Simulation summary

When CsMoRbSe4 (P2_1/m) is calculated with r2SCAN+rVV10, the electron m* (∥ b) is 1.1 m₀, the electron effective mass at 2° from c* is 5.0 m₀ and the m_e* at 2° from a is 7.5 m₀.
We ran r2SCAN on Ga3Hf (Pm-3m) and found that its imaginary dielectric function ε_2 (interband only) at 3 eV is 16 and its imaginary dielectric function ε_2 (interband only) at 5 eV is 13.
We ran r2SCAN+SOC on CsHO8P2Zn2 (Cmce) and found that its r2SCAN-calculated gap including spin-orbit effects is 4.71 eV.
When MnTe6Ti2 (C2/m) is calculated with r2SCAN+rVV10, the ħω_p is 2.56 eV, the rms Fermi velocity ⟨v_F²⟩^(1/2) is 4.57 ×10⁵ m/s, the figure of merit ρ_0λ is 38.0 ×10⁻¹⁶ Ω m², the plasma frequency along the direction where it is lowest is 2.21 eV, the Drude plasma energy (maximum over directions) is 2.78 eV and the product of resistivity and electron mean free path along the most favourable axis is 32.8 ×10⁻¹⁶ Ω m².
We ran r2SCAN on Be2Hf (P6/mmm) and found that its magnitude of the Be quadrupole coupling constant is 0.550 MHz and its highest Be NQR frequency is 0.275 MHz.
We ran r2SCAN+rVV10 on BaBi3Na3Sr2 (Amm2) and found that its closest Na–Bi contact distance is 3.17 Å, its closest Sr–Bi contact distance is 3.49 Å and its closest Ba–Bi contact distance is 3.59 Å.
We ran r2SCAN+rVV10 on BaCdCl6In2 (R-3) and found that its energy offset between the first and second valence bands is 0.22 eV.
When Fe4NiTa (F-43m) is calculated with r2SCAN, the site-projected magnetic moment of Ta is -0.64 μ_B, the site-projected magnetic moment of Fe is 2.42 μ_B and the site-projected magnetic moment of Ni is 0.69 μ_B.
When BaIn2Mg3 (C2/m) is calculated with r2SCAN, the calculated energy band gap is 0.00 eV.
We ran HSE06 on Ni3Te4 (Fd-3m) and found that its size of the largest magnetic moment inside any nickel atomic sphere is 0.83 μ_B.
We ran r2SCAN on Ba2LaAg6 (P6/mmm) and found that its magnitude of the La quadrupole coupling constant is 16.7 MHz, its highest La NQR frequency is 3.58 MHz, its electric field gradient (EFG) V_zz at silver nuclei is 8.94 ×10²¹ V/m² and its EFG asymmetry parameter η at the Ag site is 0.49.
When AuGe2LaNi (I-4m2) is calculated with r2SCAN, the average Bader volume of La is 21.6 Å³, the average Bader volume of Ni is 15.0 Å³, the average Bader volume of Au is 21.9 Å³ and the average Bader volume of Ge is 18.5 Å³.
We ran r2SCAN on PdCuIn4 (P4/mmm) and found that its CIELAB lightness L* is 86, its a* value is -2, its color parameter b* is -7 and its C*_ab is 8.
When AgBi2CuO2Se2 (P-4m2) is calculated with r2SCAN+SOC, the r2SCAN-calculated gap including spin-orbit effects is 0.39 eV.
We ran r2SCAN on CaGa2Pd2Sc (P-3m1) and found that its volume-specific absorption cross-section σ_abs/V of a small sphere in H₂O (400–700 nm) is 23 μm²/μm³ and its volume-specific absorption cross-section σ_abs/V of a small sphere in H₂O (700–1350 nm) is 6.6 μm²/μm³.
When Ag5Ca2Zn4 (Immm) is calculated with r2SCAN, the average Bader charge of Ca is 1.40 e, the average Bader charge of Ag is -0.49 e and the average Bader charge of Zn is -0.09 e.
We ran r2SCAN on AgGa4Zn2 (P1) and found that its DOS at the Fermi level is 0.30 per eV per atom.
When Hf3Zr (P63/mmc) is calculated with r2SCAN, the mean imaginary dielectric constant ε₂ due to interband transitions at wavelengths of 800 to 2500 nm is 33.
When C18H26N6O10 (P-1) is calculated with HSE06, the calculated energy band gap is 4.73 eV.
We ran r2SCAN on LaCe3Y2N6 (C2/m) and found that its average Bader volume of La is 19.3 Å³, its average Bader volume of Ce is 17.8 Å³, its average Bader volume of Y is 13.7 Å³ and its average Bader volume of N is 15.6 Å³.
When KAmS2 (R-3m) is calculated with r2SCAN+rVV10, the electric field gradient (EFG) V_zz at potassium nuclei is -1.50 ×10²¹ V/m², the EFG asymmetry parameter η at the K site is 0.00, the magnitude of the K quadrupole coupling constant is 2.18 MHz, the highest K NQR frequency is 1.09 MHz, the electric field gradient (EFG) V_zz at sulfur nuclei is 1.11 ×10²¹ V/m² and the EFG asymmetry parameter η at the S site is 0.00.
When Al4Ti2Zr3 (C2/m) is calculated with r2SCAN, the d(log moment)/d(log volume) is 3.56 and the bulk modulus under hydrostatic loading is 105 GPa.
When Ag2K2NpTe4 (C2/m) is calculated with r2SCAN+rVV10, the 3p orbital population per K atom (occupied states) is 6.0, the K 3p-band center vs. VBM (occupied states) is -14.25 eV, the 4d orbital population per Ag atom (occupied states) is 9.9, the Ag 4d-band center vs. VBM (occupied states) is -4.15 eV, the 6d orbital population per Np atom (occupied states) is 2.4 and the 5f orbital population per Np atom (occupied states) is 4.0.
When AlH5 (P2/m) is calculated with r2SCAN+rVV10 shifted to the HSE06 gap, the refractive index n for 589 nm light polarised at 6° to the c axis is 1.61, the n_b(589 nm) is 1.74 and the n(589 nm) nearly ⊥ bc is 1.81.
We ran r2SCAN on Sr2Pt7AlP3 (I-4m2) and found that its energy width ΔE of the hyperbolic window is 0.00 eV and its mean imaginary dielectric constant ε₂ due to interband transitions at wavelengths of 800 to 2500 nm is 36.
We ran r2SCAN on Li3S8VY3 (R-3m) and found that its electron effective mass m_n* (density of states) is 7.7 m₀, its 300 K effective density of conduction-band states N_C is 5.4e+20 per cm³, its spacing of the two lowest conduction bands in the spin channel of the CBM is 0.00 eV, its m_h* is 20 m₀, its m_h* (DOS) is 9.1 m₀ and its effective valence band density of states (300 K) is 6.9e+20 per cm³.
When TiNi12 (I4/mmm) is calculated with r2SCAN, the enthalpy of formation is 0.02 eV per atom.
When AuC2La2 (C2/c) is calculated with r2SCAN, the unscreened Drude plasma energy is 2.37 eV, the smallest eigenvalue of the unscreened plasma frequency tensor is 1.77 eV, the energy of the lowest-lying plasmon is 12.43 eV, the plasmonic FOM (−Re ε/Im ε) at 633 nm is 0.21, the solar absorptance of an opaque sample is 53 % and the luminous transmittance of a 10 nm thick film is 51 %.
When Au4Pd3Zn2 (C2/m) is calculated with r2SCAN, the unscreened Drude plasma energy is 5.84 eV, the smallest eigenvalue of the unscreened plasma frequency tensor is 5.12 eV, the plasmonic FOM (−Re ε/Im ε) at 633 nm is 0.47, the solar absorptance of an opaque sample is 33 %, the luminous transmittance of a 10 nm thick film is 28 % and the energy width ΔE of the hyperbolic window is 0.00 eV.
We ran r2SCAN+U on Cs2MnSiO4 (Cmc21) and found that its 5p orbital population per Cs atom (occupied states) is 5.9, its Cs 5p-band center vs. VBM (occupied states) is -8.08 eV, its 3d orbital population per Mn atom (occupied states) is 5.2, its Mn 3d-band center vs. VBM (occupied states) is -2.28 eV, its 3p orbital population per Si atom (occupied states) is 0.9 and its Si 3p-band center vs. VBM (occupied states) is -4.46 eV.
We ran HSE06 on Ag6AtCl5 (C2/m) and found that its calculated energy band gap is 1.83 eV.
When C16H18BrNO2 (P2_1) is calculated with r2SCAN+SOC, the r2SCAN-calculated gap including spin-orbit effects is 4.28 eV.